When LuNiPb in P-62m is calculated with PBEsol, the formation energy is -0.43 eV per atom.
We ran MS0 on Sc2S3 in Fddd (remark: doubtful: it includes the strain energy of another functional's geometry) and found that its formation energy is -2.13 eV per atom. Measurements on it find a formation enthalpy of -1171.5 kJ/mol, or -2.4284 eV/atom (298 K).
We ran r²SCAN on LaRhGa4Si2 in P4/mmm and found that its formation energy is -0.54 eV per atom.
When a freestanding sheet of NbCr2Se6 in C2/m (1 layer) is calculated with HSE06 (remark: doubtful: it includes the strain energy of another functional's geometry), the formation energy is -0.74 eV per atom.
When TaMoSi in P-62m is calculated with r²SCAN+SOC (remark: doubtful: it includes the strain energy of another functional's geometry), the formation energy is -0.57 eV per atom.
When CdSr4O5 in C2/m is calculated with MS0 (remark: doubtful: it includes the strain energy of another functional's geometry), the formation energy is -2.53 eV per atom.
When Bi4SSe5 in Cm is calculated with PBEsol+D3(BJ) (remark: doubtful: it includes the strain energy of another functional's geometry), the formation energy is -0.40 eV per atom.
We ran PBEsol on Rb2ThPbS4 in P2/m and found that its formation energy is -1.43 eV per atom.
When In4GaN5 in I4/m is calculated with LDA (remark: doubtful: it includes the strain energy of another functional's geometry), the formation energy is -0.25 eV per atom.
When Ru5Co4Ni in P4/m is calculated with MACE-MPA-0 (machine-learned potential), the formation energy is 0.19 eV per atom.
When Ag3GeTe4 in Pmn21 is calculated with PBEsol, the formation energy is -0.01 eV per atom.
We ran HSE06 on Zr4RuRh3 in Amm2 and found that its formation energy is -0.98 eV per atom.
When Ti4VGe3 in I4/mcm is calculated with r²SCAN, the formation energy is -0.70 eV per atom.
When Fe2CoGe in F-43m is calculated with HSE06 (remark: doubtful: the run may have ended in a false, metastable or unconverged electronic or spin state), the formation energy is -0.08 eV per atom.
We ran r²SCAN on Ba3Zn2P4 in C2/m and found that its formation energy is -1.02 eV per atom.
We ran BLYP on Ni3V2O8 in Cmce (remark: doubtful: it includes the strain energy of another functional's geometry) and found that its formation energy is -1.81 eV per atom.
We ran PBEsol on Au3Ag2In3 in P63/mcm and found that its formation energy is -0.16 eV per atom.
When FrK2CrO4 in I-42m is calculated with PBEsol, the formation energy is -1.85 eV per atom.
When Ti4Cu2Al3Pt in Amm2 is calculated with SOGGA11 (remark: doubtful: it includes the strain energy of another functional's geometry), the formation energy is -0.41 eV per atom.
When Hf8Co4Cu3Rh in I4/mmm is calculated with PET-OMat-S (machine-learned potential), the formation energy is -0.34 eV per atom.
When BaSr3Sb4O14 in Amm2 is calculated with MACE-MPA-0 (machine-learned potential), the formation energy is -2.17 eV per atom.
When Li2BaCd2Ge2 in R-3m is calculated with r²SCAN, the formation energy is -0.49 eV per atom.
We ran HSE06 on YNi2Ga in R-3m (remark: doubtful: it includes the strain energy of another functional's geometry) and found that its formation energy is -0.57 eV per atom.
We ran PBEsol on GaSi2P in I-42d and found that its formation energy is -0.04 eV per atom.